Calculated properties

According to HSE06, CdHgS2 (R3m) (at 4.5 GPa) has a change in cell volume of -6.311 %.